First-principles data

With HSE06+D3(BJ), we obtain for a two-dimensional (2D) nanosheet of Sb6S4Te5 (space group #8) (1 layer) (remark: doubtful: it includes the strain energy of another functional's geometry) a formation energy per atom of -0.07 eV/atom.